First-principles data

formula  symmetry  method  result
tetragonal Cu$_2$BaO$_4$  I4$_1$/a, no. 88  DFT (r2SCAN)  16 component of the elastic stiffness tensor in Voigt notation -16.4 GPa
orthorhombic Cr$_4$FeF$_{12}$  Immm, no. 71  r2SCAN+U  volume per atom 13.2 Å³/atom
Na3Y2MnS6  C2/m  r2SCAN shifted to the HSE06 gap  long-wavelength refractive index 2.47; ε$_∞$ 6.08; refractive index n (λ = 589 nm) 2.50; optical birefringence (λ → ∞) 0.246; 589 nm birefringence 0.398; lowest photon energy with direct absorption coefficient α$_{dir}$ ≥ 1 μm⁻¹ 0.92 eV
orthorhombic Ca$_2$SrGe$_4$  Immm, no. 71  DFT (r2SCAN)  CIE L* 66; CIE 1976 a* coordinate -1; b* value -9; chroma in the CIE L*a*b* colour space 9
tetragonal SnAu$_2$Tb$_2$  P4/mbm, no. 127  DFT (r2SCAN)  mean Tb Bader volume 17.1 Å^3; mean Au Bader volume 26.8 Å^3; mean Sn Bader volume 29.5 Å^3
trigonal AlSrLiSb$_2$  P3m1, no. 156  r2SCAN+rVV10 shifted to the HSE06 gap  refractive index perpendicular to the c axis at 589 nm 3.71; refractive index for 589 nm light polarised parallel to the c-axis 4.18
tetragonal Pd$_4$MnBa$_2$As$_3$  P-4m2, no. 115  DFT (r2SCAN)  average net Bader charge per Ba atom 1.27 e; average net Bader charge per Mn atom 0.76 e; average net Bader charge per Pd atom -0.48 e; average net Bader charge per As atom -0.46 e
orthorhombic Mn$_2$SrO$_4$  Pbcm, no. 57  r2SCAN+U  hole effective mass along a 5.3 m0; m$_h$* along b 10 m0; effective hole mass along the crystallographic c axis 33 m0
Y8GeSi3Te4  R-3m  r2SCAN+rVV10  volume-specific absorption cross-section σ$_{abs}$/V of a small sphere in H₂O (400–700 nm) 15 μm²/μm³; volume-specific absorption cross-section σ$_{abs}$/V of a small sphere in H₂O (700–1350 nm) 5.6 μm²/μm³
BaSrCu3CmO7  Pmm2  DFT (r2SCAN)  Cm-site μ$_{spin}$ magnitude (incl. SO coupling) 6.12 μ_B
hexagonal Mn$_2$Tb$_3$C$_6$  P6$_3$/m, no. 176  DFT (r2SCAN)  bulk modulus K 142 GPa
orthorhombic VCrMgO$_4$  Imma, no. 74  r2SCAN+U  effective hole mass along the crystallographic c axis 2.2 m0; hole effective mass along a 5.6 m0; m$_h$* along b 6.6 m0
tetragonal SnPd$_2$LaP  P4/nmm, no. 129  DFT (r2SCAN)  La 5d partial density of states at the Fermi level per eV per La atom 0.40; La 4f partial density of states at the Fermi level per eV per La atom 0.081; Pd 4d partial density of states at the Fermi level per eV per Pd atom 0.26; Sn 5s partial density of states at the Fermi level per eV per Sn atom 0.052; Sn 5p partial density of states at the Fermi level per eV per Sn atom 0.26; P 3p partial density of states at the Fermi level per eV per P atom 0.45
Ba2Zn3GaAl4  P-4m2  DFT (r2SCAN)  Ba 5d partial density of states at the Fermi level per eV per Ba atom 0.50; Zn 3d partial density of states at the Fermi level per eV per Zn atom 0.012; Ga 4s partial density of states at the Fermi level per eV per Ga atom 0.021; Ga 4p partial density of states at the Fermi level per eV per Ga atom 0.21; Al 3p partial density of states at the Fermi level per eV per Al atom 0.40
orthorhombic OsCe$_3$  Pnma, no. 62  DFT (r2SCAN)  average net Bader charge per Ce atom 0.69 e; average net Bader charge per Os atom -2.08 e
trigonal SnAl$_2$SrSi  P3m1, no. 156  DFT (r2SCAN)  DOS(E$_F$) 0.16 per eV per atom
trigonal Pa$_2$RaS$_6$  P-31m, no. 162  r2SCAN+rVV10 shifted to the HSE06 gap  long-wavelength refractive index 2.36; ε$_∞$ 5.56; refractive index n (λ = 589 nm) 2.55; optical birefringence (λ → ∞) 0.189; 589 nm birefringence 0.262; Abbe number 8.0
monoclinic PaCa$_2$Cs$_3$Te$_6$  C2/m, no. 12  r2SCAN+rVV10  ΔH$_f$ -1.50 eV/atom
CsLiThF6  P312  DFT (r2SCAN)  volume per atom 20.8 Å³/atom
triclinic C$_{14}$H$_8$Cl$_2$  P-1, no. 2  r2SCAN + spin-orbit coupling  SOC-induced valence-band spin splitting 0.00 meV; valence-band spin-splitting coefficient α 0.00 eV Å; conduction-band spin splitting 0.00 meV; linear spin-splitting coefficient of the conduction band 0.00 eV Å
MgMnRh2  Fm-3m  DFT (r2SCAN)  11 component of the elastic stiffness tensor in Voigt notation 224 GPa; 12 component of the elastic stiffness tensor in Voigt notation 117 GPa; 44 component of the elastic stiffness tensor in Voigt notation 103 GPa
CaGeTe2  R-3m  r2SCAN+rVV10  electron effective mass 0.35 m0
MnAu2  Pnma  DFT (r2SCAN)  Mn-site μ$_{spin}$ magnitude (incl. SOC) 4.26 μ_B
LaScS2  R-3m  DFT (r2SCAN)  volume per atom 21.3 Å³/atom